{"compound": "zinc-blende AlSb", "system": "hydrogen in an interstitial position, q = -1", "method": "r2SCAN", "distance from H to Al (the 2 nearest Al) [Å]": 1.84, "stretching force constant between H and Al (the 2 nearest Al) [eV/Å²]": 1.6, "distance from H to Sb (the nearest Sb) [Å]": 2.95, "stretching force constant between H and Sb (the nearest Sb) [eV/Å²]": 1.3, "distance from H to Al (the 3rd to 4th nearest Al) [Å]": 3.02, "stretching force constant between H and Al (the 3rd to 4th nearest Al) [eV/Å²]": -0.2}